1. GaBNSb (P3m1), +1.2% biaxial strain in the (0001) plane: DFT-PBEsol average DOS within approximately ±0.2 eV of the Fermi level 0.138 states/eV per atom, bulk resistivity × MFP, directional mean 38.48 10⁻¹⁶ Ω m², basal-plane ρλ 31.09 10⁻¹⁶ Ω m², ΔE vs. the undeformed cell 3.621 meV/atom, average in-plane stress (tensile positive) 3.143 GPa, mean magnitude of the group velocity on the Fermi surface 3.984 10⁵ m/s